DFT results

| formula | space group | case | theory | surface energy γ [J/m2] |
|---|---|---|---|---|
| (112) tetragonal Sc$_{2}$O surface | No. 141 | - | r2SCAN | 1.5 |
| Sc9Al3O2 | P-3m1 | (0001) surface | r²SCAN+rVV10 | 1.5 |